{"compound": "InGa2AlAs4", "space_group": "Amm2", "system": "neutral Ga vacancy (V(Ga)), 64-atom supercell", "method": "HSE06", "computed largest energy gap near the Fermi level [eV]": 0.975, "computed energy of the lowest unoccupied state relative to the highest occupied state [eV]": 0.000}